| formula | symmetry | theory | result |
|---|---|---|---|
| Al2Rb2Sb2O7 | P-3m1, #164 | r2SCAN | rms thermal displacement of Rb atoms parallel to c at 298 K 0.132 Å; rms vibrational amplitude of rubidium in a direction perpendicular to c at 298 K 0.121 Å; rms thermal displacement of Al atoms parallel to c at 298 K 0.114 Å; rms vibrational amplitude of aluminum in a direction perpendicular to c at 298 K 0.081 Å; rms thermal displacement of Sb atoms parallel to c at 298 K 0.102 Å; rms vibrational amplitude of antimony in a direction perpendicular to c at 298 K 0.094 Å |
| BaSb2B4O12 | C2/c, #15 | r2SCAN | r.m.s. amplitude of vibration of boron parallel to the a axis at 298 K 0.072 Å; root-mean-square displacement of boron atoms along b at 298 K 0.071 Å; rms thermal displacement of B atoms parallel to c at 298 K 0.092 Å; r.m.s. amplitude of vibration of oxygen parallel to the a axis at 298 K 0.080 Å; root-mean-square displacement of oxygen atoms along b at 298 K 0.080 Å; rms thermal displacement of O atoms parallel to c at 298 K 0.115 Å |
| high-temperature Ba3YB3O9 | - | r2SCAN | rms thermal displacement of Ba atoms parallel to c at 298 K 0.087 Å; rms vibrational amplitude of barium in a direction perpendicular to c at 298 K 0.090 Å; rms thermal displacement of Y atoms parallel to c at 298 K 0.072 Å; rms vibrational amplitude of yttrium in a direction perpendicular to c at 298 K 0.076 Å; rms thermal displacement of B atoms parallel to c at 298 K 0.080 Å; rms vibrational amplitude of boron in a direction perpendicular to c at 298 K 0.084 Å |
| CoAgF3 | R-3c, #167 | r²SCAN+U | rms thermal displacement of Ag atoms parallel to c at 298 K 0.161 Å; rms vibrational amplitude of silver in a direction perpendicular to c at 298 K 0.124 Å; rms thermal displacement of Co atoms parallel to c at 298 K 0.096 Å; rms vibrational amplitude of cobalt in a direction perpendicular to c at 298 K 0.085 Å; rms thermal displacement of F atoms parallel to c at 298 K 0.164 Å; rms vibrational amplitude of fluorine in a direction perpendicular to c at 298 K 0.133 Å |
| RuHoSr2O6 | P2_1/c, #14 | r2SCAN | r.m.s. amplitude of vibration of strontium parallel to the a axis at 298 K 0.086 Å; root-mean-square displacement of strontium atoms along b at 298 K 0.089 Å; rms thermal displacement of Sr atoms parallel to c at 298 K 0.087 Å; r.m.s. amplitude of vibration of holmium parallel to the a axis at 298 K 0.061 Å; root-mean-square displacement of holmium atoms along b at 298 K 0.060 Å; rms thermal displacement of Ho atoms parallel to c at 298 K 0.062 Å |
| Ga2Te5 (digallium pentatelluride) | C2/m, #12 | r²SCAN+rVV10 | r.m.s. amplitude of vibration of gallium parallel to the a axis at 298 K 0.132 Å; root-mean-square displacement of gallium atoms along b at 298 K 0.120 Å; rms thermal displacement of Ga atoms parallel to c at 298 K 0.142 Å; r.m.s. amplitude of vibration of tellurium parallel to the a axis at 298 K 0.135 Å; root-mean-square displacement of tellurium atoms along b at 298 K 0.120 Å; rms thermal displacement of Te atoms parallel to c at 298 K 0.136 Å |
| Sc2Ba3S6 | I4/mmm, #139 | r²SCAN+rVV10 | rms thermal displacement of Ba atoms parallel to c at 298 K 0.097 Å; rms vibrational amplitude of barium in a direction perpendicular to c at 298 K 0.111 Å; rms thermal displacement of Sc atoms parallel to c at 298 K 0.096 Å; rms vibrational amplitude of scandium in a direction perpendicular to c at 298 K 0.082 Å; rms thermal displacement of S atoms parallel to c at 298 K 0.118 Å; rms vibrational amplitude of sulfur in a direction perpendicular to c at 298 K 0.116 Å |
| Ta2Te | P4/nmm, #129 | r²SCAN+rVV10 | rms thermal displacement of Ta atoms parallel to c at 298 K 0.089 Å; rms vibrational amplitude of tantalum in a direction perpendicular to c at 298 K 0.068 Å; rms thermal displacement of Te atoms parallel to c at 298 K 0.099 Å; rms vibrational amplitude of tellurium in a direction perpendicular to c at 298 K 0.082 Å |
| Sn2Ca6Ge | P-62m, #189 | r2SCAN | rms thermal displacement of Ca atoms parallel to c at 298 K 0.118 Å; rms vibrational amplitude of calcium in a direction perpendicular to c at 298 K 0.117 Å; rms thermal displacement of Sn atoms parallel to c at 298 K 0.120 Å; rms vibrational amplitude of tin in a direction perpendicular to c at 298 K 0.099 Å; rms thermal displacement of Ge atoms parallel to c at 298 K 0.090 Å; rms vibrational amplitude of germanium in a direction perpendicular to c at 298 K 0.120 Å |
| Cu3Si (tricopper silicide) | Pmmn, #59 | r2SCAN | r.m.s. amplitude of vibration of copper parallel to the a axis at 298 K 0.083 Å; root-mean-square displacement of copper atoms along b at 298 K 0.087 Å; rms thermal displacement of Cu atoms parallel to c at 298 K 0.087 Å; r.m.s. amplitude of vibration of silicon parallel to the a axis at 298 K 0.072 Å; root-mean-square displacement of silicon atoms along b at 298 K 0.078 Å; rms thermal displacement of Si atoms parallel to c at 298 K 0.083 Å |
| MgGa2SiAs4 | I-42m | r2SCAN | rms thermal displacement of As atoms parallel to c at 298 K 0.091 Å; rms vibrational amplitude of arsenic in a direction perpendicular to c at 298 K 0.088 Å |
| SnCoBi2O6 | P2_1/c, #14 | r²SCAN+U | r.m.s. amplitude of vibration of tin parallel to the a axis at 298 K 0.065 Å; root-mean-square displacement of tin atoms along b at 298 K 0.065 Å; rms thermal displacement of Sn atoms parallel to c at 298 K 0.062 Å; r.m.s. amplitude of vibration of oxygen parallel to the a axis at 298 K 0.091 Å; root-mean-square displacement of oxygen atoms along b at 298 K 0.096 Å; rms thermal displacement of O atoms parallel to c at 298 K 0.099 Å |